Al7P3As4 (R3m), neutral vacant As site (site 4 of 4), 42-atom supercell, referenced to the pure elements / DFT-LDA (remark: doubtful: it includes the strain energy of another functional's geometry) / formation enthalpy: 4.09 eV
SnAu, film with its surfaces parallel to the (110) planes, approx. thickness 15 Å, Bi instead of the outermost Sn / GGA-PBEsol / electronic density of states near the Fermi level (within about 0.2 eV): 0.405 states/eV per atom
PbAl2ZrO6 (P-3m1), (10-10)-oriented surface, 6.0 Å thick film / GGA-PBEsol / theoretical minimum vertical band gap: 2.183 eV
Ba2Au4Ga3Sn (P-4m2), neutral vacant Ga site (4-fold site), 30-atom supercell, referenced to the pure elements / r²SCAN / formation enthalpy: 0.41 eV
TeSe2 (C2), neutral native Te interstitial, supercell of 24 atoms / r2SCAN+D3(BJ)-ATM / theoretical largest energy gap near the Fermi level: 0.543 eV / theoretical gap between the highest occupied and lowest unoccupied levels: 0.543 eV
Mo2Ru4CuAl (R-3m), (11-20) surface, 8.5 Å film / r²SCAN / surface energy per unit area: 2.72 J/m²
ordered Sn0.25Ge0.125Si0.625 (Cmm2) / DFT-LDA / theoretical gap between the highest occupied and lowest unoccupied levels: 0.135 eV / theoretical largest energy gap near the Fermi level: 0.219 eV
TiPdGe (P-6m2), (11-20)-oriented surface, 8.5 Å thick film / rMS-RPBEl (remark: doubtful: it includes the strain energy of another functional's geometry) / surface energy per unit area: 1.74 J/m²
ordered RbAlSe0.5S1.5 (Pm) / HSE / theoretical E_gap: 4.02 eV
YIrPtSi2 (P4/nmm), (100)-oriented surface, 6.1 Å thick film / HSE12 (remark: doubtful: it includes the strain energy of another functional's geometry) / surface energy per unit area: 2.05 J/m²
ordered BaMo0.5W2.5Se3 (Pm) / PET-MAD-S 1.6 (machine-learned potential) / Voigt–Reuss–Hill shear modulus: 29.62 GPa / Young's modulus (Voigt–Reuss–Hill average): 75.05 GPa / frequency of the highest optical mode at Γ in the computed cell: 254.8 cm⁻¹ / mixing energy relative to BaMo3Se3 and BaW3Se3 in the P63/m structure: -1.432 meV/atom / Poisson's ratio (Hill): 0.267 / v_L (polycrystal): 3.186 km/s
Mg4AgGa5 (P4/mmm) / GGA-PBEsol / E_form: -0.12 eV/atom